DFT results

HSE06 run on AgIn5 [I4/mcm], lead dopant on an indium site (PbIn) (9-fold site), 1 in 20 finished: DOS near EF (about ±0.4 eV) = 0.385 states/eV per atom